| Formula | Theory | Remark | Result |
|---|---|---|---|
| amorphous Hf77Ti13Si10 oxide | r2SCAN+rVV10 | a learned potential made the glass; this method failed its lab check; its conductivities tend to be low | kAF (T = 600 K) 0.942 W m-1 K-1 |
| a-Si74H26 (density 1.986 g/cm³) | r2SCAN+rVV10 | a learned potential made the glass; this method failed its lab check; its conductivities tend to be low | kAF (T = 600 K) 0.585 W m-1 K-1 |
| a-Si0.58Mg0.34Ca0.08O1.072N0.339 | r2SCAN+rVV10 | a learned potential made the glass; this method failed its lab check; its conductivities tend to be low | kAF (T = 600 K) 1.27 W m-1 K-1 |
| amorphous 52.5HfO2–38.3SiO2–9.3Al2O3 (mol%) | r2SCAN+rVV10 | a learned potential made the glass; this method failed its lab check; its conductivities tend to be low | kAF (T = 100 K) 0.338 W m-1 K-1; kAF (T = 150 K) 0.471 W m-1 K-1; kAF (T = 200 K) 0.571 W m-1 K-1; kAF (T = 250 K) 0.645 W m-1 K-1; kAF (T = 400 K) 0.774 W m-1 K-1; kAF (T = 500 K) 0.818 W m-1 K-1 |
| a-B45N40H10C5 (density 2.497 g/cm³) | r2SCAN+rVV10 | a learned potential made the glass; this method failed its lab check; its conductivities tend to be low | kAF (T = 100 K) 0.433 W m-1 K-1; kAF (T = 150 K) 0.771 W m-1 K-1; kAF (T = 200 K) 1.10 W m-1 K-1; kAF (T = 250 K) 1.39 W m-1 K-1; kAF (T = 400 K) 2.02 W m-1 K-1; kAF (T = 500 K) 2.27 W m-1 K-1 |
| a-Si22Ge19As7Se52 | r2SCAN+rVV10 | a learned potential made the glass; this method failed its lab check; its conductivities tend to be low | kAF (T = 100 K) 0.148 W m-1 K-1; kAF (T = 150 K) 0.161 W m-1 K-1; kAF (T = 200 K) 0.167 W m-1 K-1; kAF (T = 250 K) 0.171 W m-1 K-1; kAF (T = 400 K) 0.176 W m-1 K-1; kAF (T = 500 K) 0.177 W m-1 K-1 |
| amorphous Ta61Nb17Bi11Ge11 oxide | r2SCAN+rVV10 | a learned potential made the glass; this method failed its lab check; its conductivities tend to be low | kAF (T = 600 K) 0.756 W m-1 K-1 |
| amorphous Zn40Sn31Al19Ga10 oxide | r2SCAN+rVV10 | a learned potential made the glass; this method failed its lab check; its conductivities tend to be low | kAF (T = 100 K) 0.437 W m-1 K-1; kAF (T = 150 K) 0.586 W m-1 K-1; kAF (T = 200 K) 0.689 W m-1 K-1; kAF (T = 250 K) 0.762 W m-1 K-1; kAF (T = 400 K) 0.877 W m-1 K-1; kAF (T = 500 K) 0.912 W m-1 K-1 |
| a-As27Si10Ge9Se54 | r2SCAN+rVV10 | a learned potential made the glass; this method failed its lab check; its conductivities tend to be low | kAF (T = 600 K) 0.143 W m-1 K-1 |
| amorphous Si64B36 at 2.424 g/cm³ | r2SCAN+rVV10 | a learned potential made the glass; this method failed its lab check; its conductivities tend to be low | kAF (T = 600 K) 0.815 W m-1 K-1 |
| amorphous 36Al2O3–24Y2O3–40SiO2 (mol%) | r2SCAN+rVV10 | a learned potential made the glass; this method failed its lab check; its conductivities tend to be low | kAF (T = 600 K) 1.08 W m-1 K-1 |
| a-Ge33S31Te29Se7 | r2SCAN+rVV10 | a learned potential made the glass; this method failed its lab check; its conductivities tend to be low | kAF (T = 100 K) 0.129 W m-1 K-1; kAF (T = 150 K) 0.138 W m-1 K-1; kAF (T = 200 K) 0.142 W m-1 K-1; kAF (T = 250 K) 0.144 W m-1 K-1; kAF (T = 400 K) 0.147 W m-1 K-1; kAF (T = 500 K) 0.148 W m-1 K-1 |
| a-As13Se41S31Te15 | r2SCAN+rVV10 | a learned potential made the glass; this method failed its lab check; its conductivities tend to be low | kAF (T = 100 K) 0.124 W m-1 K-1; kAF (T = 150 K) 0.129 W m-1 K-1; kAF (T = 200 K) 0.131 W m-1 K-1; kAF (T = 250 K) 0.132 W m-1 K-1; kAF (T = 400 K) 0.134 W m-1 K-1; kAF (T = 500 K) 0.134 W m-1 K-1 |
| amorphous 49.1Ta2O5–26.3Nb2O5–24.6GeO2 (mol%) | r2SCAN+rVV10 | a learned potential made the glass; this method failed its lab check; its conductivities tend to be low | kAF (T = 100 K) 0.377 W m-1 K-1; kAF (T = 150 K) 0.506 W m-1 K-1; kAF (T = 200 K) 0.595 W m-1 K-1; kAF (T = 250 K) 0.659 W m-1 K-1; kAF (T = 400 K) 0.769 W m-1 K-1; kAF (T = 500 K) 0.807 W m-1 K-1 |
| a-Hf0.54Zr0.2Y0.15Si0.11O1.065N0.573 | r2SCAN+rVV10 | a learned potential made the glass; this method failed its lab check; its conductivities tend to be low | kAF (T = 600 K) 0.941 W m-1 K-1 |
| amorphous 41.8La2O3–42.6SiO2–15.6ZrO2 (mol%) | r2SCAN+rVV10 | a learned potential made the glass; this method failed its lab check; its conductivities tend to be low | kAF (T = 600 K) 0.756 W m-1 K-1 |